Simulation summary

compound  case  functional  remark  result
amorphous HfO2 with 6.7 OH per nm²  tetrakis(dimethylamido)hafnium adsorbed on a full inhibitor layer of benzotriazole (bound by benzotriazole + OH* → C6H4N3* + H2O; 4.2 per nm²), less one molecule per cell,, 1.19 nm² cell  r2SCAN+rVV10  not checked against measurements; one patch of a glass that a learned potential made  molecular ΔE_ads (negative for binding) -0.79 eV
bare Cu(111)  reaction Hf(OiPr)4 → C12H27HfO4* + H* (by C-H scission; Hf(OiPr)4 = tetraisopropoxohafnium) at a full inhibitor layer of acetylacetone (enol) (bound by Hacac → C5H7O2* + ½ H2; 2.7 per nm²), 1.48 nm² cell, gas at 10 Pa  transition-state theory on r2SCAN+rVV10  not checked against measurements; a product has no bond to the surface, and might desorb; an unconfirmed saddle; assumes that the H is carried off; the inhibitors move aside, over an unknown barrier; with estimated vibrations  lg(r_net / s⁻¹) per site, competing pathways excluded, T = 150 °C -2.3; lg(r_net / s⁻¹) per site, competing pathways excluded, T = 250 °C -2.6; lg(r_net / s⁻¹) per site, competing pathways excluded, T = 350 °C -2.7
Pt(111) (clean surface)  MoO2Cl2 adsorbed on a full inhibitor layer of acetic acid (bound by AcOH → C2H3O2* + ½ H2; 7.2 per nm²), less one molecule per cell,, 1.67 nm² cell, gas at 10 Pa  transition-state theory on optB88-vdW//r2SCAN+rVV10  not checked against measurements; with estimated vibrations  log10 θ_mol,eq (fractional, non-reactive) at 400 °C -7.3
clean TiN (100) facet  reaction C4H3S* + H2 → thiophene + H* at a full inhibitor layer of thiophene (bound by thiophene → C4H3S* + ½ H2; 3.9 per nm²), 1.78 nm² cell, gas at 10 Pa  transition-state theory on rev-vdW-DF2//r2SCAN+rVV10  r2SCAN+rVV10 missed its lab check on layers' densities and losses  Arrhenius activation energy of the surface reaction starting from the adsorbed state at 250 °C 0.54 eV; base-10 logarithm of the unimolecular rate constant from the adsorbed state in s⁻¹ at 250 °C 6.5; log10 of the reverse rate constant in s⁻¹ at 250 °C 7.8; log10 of the reaction probability per surface collision at 250 °C -7.4
Ru(0001) (clean surface)  reaction [C7H5O2]* + Ru(EtCp)2 → EtCp* + [C7H5O2]Ru(EtCp)* (Ru(EtCp)2 = bis(ethylcyclopentadienyl)ruthenium) at a full inhibitor layer of benzoic acid (bound by PhCOOH → C7H5O2* + ½ H2; 1.9 per nm²), 1.57 nm² cell  r2SCAN+rVV10  not checked against measurements; from a constrained structure, not a true saddle; its electronic state is in doubt  apparent barrier (transition state vs. separated reactants) 3.67 eV; barrier height measured from the adsorbed state 4.63 eV
α-cristobalite SiO2(101) with 4.9 single silanols per nm²  bis(ethylbenzene)molybdenum adsorbed, 1.63 nm² cell  r2SCAN+rVV10  -  d_min(Mo_molecule–H_surface) 2.80 Å; adsorbate net charge from Bader analysis 0.08 e
W(110) (clean surface)  reaction [C4H9S]* + Zr(NMe2)4 → NMe2* + [C4H9S]Zr(NMe2)3 (Zr(NMe2)4 = tetrakis(dimethylamido)zirconium) at a full inhibitor layer of butanethiol (bound by BuSH → C4H9S* + ½ H2; 6.1 per nm²), 1.48 nm² cell  r2SCAN+rVV10  not checked against measurements; an inhibitor lifts off the surface, over an unknown barrier; from a constrained structure, not a true saddle  apparent barrier (transition state vs. separated reactants) 7.51 eV; barrier height measured from the adsorbed state 7.98 eV
β-Si3N4(0001) with 6.0 OH and 6.0 NH per nm², carrying the product of O-H* + Mo(MeCp)(CO)2(NO) → O-Mo(CO)2(NO)* + MeCpH  reaction Mo(CO)2(NO)* + H2 → Mo(CO)(NO)(H2)* + CO, 1.50 nm² cell, gas at 10 Pa  transition-state theory on HSE06-D3(BJ)//r2SCAN+rVV10  not checked against measurements; the precursor's own reaction is doubtful; the slab has a lower form  log10 of the rate coefficient for desorption of the gaseous product in s⁻¹ at 250 °C 12.9